Simulation summary

1. α-cristobalite SiO₂(101) surface with a single-silanol density of 4.9 nm⁻², reaction O-SiMe3* + Hf(NEtMe)4 → O-Hf(NEtMe)3* + SiMe3(NEtMe) (inhibitor's displacement; following O-H* + SiMe3(NMe2) → O-SiMe3* + HNMe2; the grafted Si is bonded to one O of the surface), lateral cell area of 1.63 nm²: HSE06-D3(BJ)//r2SCAN+rVV10 (remark: not checked against measurements) adsorption energy before reaction (negative if bound) -1.19 eV, reaction energy (from the separated reactants to the separated products, at the best site found) -0.99 eV
2. Cl-terminated Si(001)-(2×1) under −3.0% in-plane strain, reaction H2(g) + Cl* → H* + HCl(g) (exchange with a surface group; the two bonds swap partners) at a surface Si atom, lateral cell area of 2.22 nm²: ωB97M-V//r2SCAN+rVV10 with a CCSD(T) cluster correction (remark: not checked against measurements) adsorption energy before reaction (negative if bound) -0.04 eV, reaction energy (from the separated reactants to the separated products) 0.67 eV, reaction energy (from the separated reactants to the adsorbed products, before desorption) 0.51 eV, desorption energy of the gaseous product 0.16 eV
3. YF3(010), ligand transfer F* + Al(CH3)3 → CH3* + AlF(CH3)2, which hands CH3 to a top Y atom (originally bonded to 8 F), 1.66 nm² cell: rev-vdW-DF2//r2SCAN+rVV10 (remark: not checked against measurements) adsorption energy before reaction (negative if bound) -0.93 eV, reaction energy (from the separated reactants to the separated products) 0.77 eV, reaction energy (from the separated reactants to the adsorbed products, before desorption) -0.80 eV, desorption energy of the gaseous product 1.57 eV
4. Si0.5Ge0.5(100)-(2×1), with one H on each dimer atom, etch step (*Ge)2(*SiH)GeF + HF(g) → (*Ge)2GeF2 + *SiH2 (HF breaking the Ge-Si dimer bond), 1.22 nm² cell: HSE06-D3(BJ)//r2SCAN+rVV10 (remark: not checked against measurements; one random arrangement of the alloy) adsorption energy before reaction (negative if bound) -0.41 eV, reaction energy (from the separated reactants to the product) -0.61 eV
5. clean Ge(001)-(2×1) surface, reaction C2H2(g) → C2H2* (addition to dangling bonds; one C atom bonds to each site) at the two atoms of one dimer (bare Ge and bare Ge), lateral cell area of 2.56 nm²: rev-vdW-DF2//r2SCAN+rVV10 (remark: not checked against measurements) adsorption energy before reaction (negative if bound) -0.41 eV, reaction energy (from the separated reactants to the product) -1.64 eV
6. bare Cu(110) surface, reaction MoCl5 → MoCl4* + Cl* (dissociative adsorption), lateral cell area of 1.08 nm²: rev-vdW-DF2//r2SCAN+rVV10 (remark: not checked against measurements) adsorption energy before reaction (negative if bound) -3.83 eV, reaction energy (from the separated reactants to the product) -4.22 eV, reaction energy (from the separated reactants to the product, at the best site found) -4.46 eV
7. otherwise H-covered 4H-SiC(0001) with bilayer steps, reaction SiCl3CH3(g) → SiCl2CH3* + Cl* (dissociative adsorption; SiCl2CH3 goes to the C atom and Cl to the Si atom) at an atom of a step's edge and a top atom bonded to it (bare C and bare Si), 2.62 nm² cell: rev-vdW-DF2//r2SCAN+rVV10 (remark: not checked against measurements) adsorption energy before reaction (negative if bound) -0.68 eV, reaction energy (from the separated reactants to the product) -1.87 eV
8. hydroxylated bixbyite In₂O₃(111) surface with a bridging OH density of 3.4 nm⁻², reaction O-H* + In(NMe2)3 → O-In(NMe2)2* + HNMe2 (first ligand exchange), lateral cell area of 1.78 nm²: r2SCAN+rVV10 (remark: not checked against measurements) adsorption energy before reaction (negative if bound) -3.31 eV, reaction energy (from the separated reactants to the separated products, at the best site found) -2.28 eV
9. clean (0001) facet of α-Al₂O₃, ligand transfer O* + CF4 → O-CF3* + F*, which hands F to a top Al atom (originally bonded to 3 O), A = 1.37 nm² per surface cell: RPBE//r2SCAN+rVV10 (remark: not checked against measurements) adsorption energy before reaction (negative if bound) 0.12 eV, reaction energy (from the separated reactants to the product, at the best site found) -0.66 eV
10. clean Si(001)-(2×1) surface, reaction SiH3CH3(g) → SiH2CH3* + H* (dissociative adsorption; SiH2CH3 goes to the Sb atom and H to the Si atom) at the two atoms of one dimer (bare Si and bare Sb), lateral cell area of 2.36 nm²: RPBE//r2SCAN+rVV10 (remark: not checked against measurements) adsorption energy before reaction (negative if bound) 0.12 eV, reaction energy (from the separated reactants to the product) -0.36 eV
11. chlorinated m-HfO₂(1̄11) with Cl coverages of 2.3 nm⁻² terminal and 6.9 nm⁻² bridging, etch step *HfCl3 + HF(g) → *HfCl3-F + H (on 1 O) (HF splitting its H-F bond), A = 1.31 nm² per surface cell: r2SCAN+rVV10 (remark: not checked against measurements; includes the strain of a crowded layer) adsorption energy before reaction (negative if bound) -0.38 eV, reaction energy (from the separated reactants to the product) 0.29 eV, energy of the same dissociation (from the separated reactants to its lowest product found, which may be bonded otherwise than in the equation) -0.54 eV
12. clean InP(001) with the (2×4) mixed-dimer reconstruction, reaction SiH4(g) → SiH3* + H* (dissociative adsorption; SiH3 goes to the P atom and H to the In atom) at the two atoms of one dimer (bare In and bare P), lateral cell area of 2.77 nm²: rev-vdW-DF2//r2SCAN+rVV10 (remark: not checked against measurements) adsorption energy before reaction (negative if bound) -0.16 eV, reaction energy (from the separated reactants to the product) -0.57 eV
13. beta-Si₃N₄ (0001) surface, 6.0 NH₂/nm² + 6.0 NH/nm², reaction N-H* + SiMe3(NHSiMe3) → N-SiMe3* + SiMe3(NH2) (first ligand exchange), lateral cell area of 1.50 nm²: RPBE//r2SCAN+rVV10 (remark: not checked against measurements) adsorption energy before reaction (negative if bound) 0.41 eV, reaction energy (from the separated reactants to the separated products) 0.28 eV, reaction energy (from the separated reactants to the adsorbed products, before desorption) 0.55 eV, desorption energy of the gaseous product -0.27 eV
14. otherwise H-covered Si(001)-2×1, with one P atom in the nearest like top site that isn't bonded to the site, reaction Ge2H6(g) → GeH3* + GeH3* (dissociative adsorption) at the two atoms of one dimer (bare Si and bare Si), no H on P, 2.36 nm² cell: RPBE//r2SCAN+rVV10 (remark: not checked against measurements) adsorption energy before reaction (negative if bound) 0.18 eV, reaction energy (from the separated reactants to the product) -1.89 eV
15. hydroxylated m-ZrO₂(1̄11) (4.5 bridging OH nm⁻²), reaction O-Hf(NMe2)3* + H2O → O-Hf(NMe2)2(OH)* + HNMe2 (co-reactant's ligand exchange; following O-H* + Hf(NMe2)4 → O-Hf(NMe2)3* + HNMe2; the grafted Hf is bonded to two O of the surface), lateral cell area of 1.33 nm²: rev-vdW-DF2//r2SCAN+rVV10 (remark: not checked against measurements) adsorption energy before reaction (negative if bound) -1.11 eV, reaction energy (from the separated reactants to the separated products) -0.67 eV, reaction energy (from the separated reactants to the separated products, at the best site found) -0.81 eV, reaction energy (from the separated reactants to the adsorbed products, before desorption) -0.81 eV, desorption energy of the gaseous product 0.13 eV
16. F/H-terminated AlN(101̄0) (one F per surface Al, one H per surface N), etch step *NH + HBr(g) → Br (on 1 Al) + *NH-H (HBr splitting its H-Br bond), 0.93 nm² slab model: RPBE//r2SCAN+rVV10 (remark: not checked against measurements) adsorption energy before reaction (negative if bound) 0.03 eV, reaction energy (from the separated reactants to the product) 2.40 eV
17. β-ZrF₄(100) slab, ligand transfer F* + AlCl(CH3)2 → CH3* + AlFCl(CH3), which hands CH3 to a top Zr atom (originally bonded to 6 F; already with 2 CH3 in place of as many F), A = 1.54 nm² per surface cell: r2SCAN+rVV10 (remark: not checked against measurements) adsorption energy before reaction (negative if bound) -1.60 eV, reaction energy (from the separated reactants to the adsorbed products, before desorption) 0.44 eV, reaction energy (from the separated reactants to the separated products, in the surface's lowest form found) 1.11 eV